DFT results

HSE06 run on C32H28Co3N6O10 [P-1] finished: computed monolayer energy gap = 2.91 eV
r2SCAN with HSE06 band edges run on ZnCdSi2P4 [I-4], C on the P site (CP) (remark: further charges may be stable) finished: (-/+) CTL above the VBM = 0.08 eV, (-/+) CTL below the CBM = 2.05 eV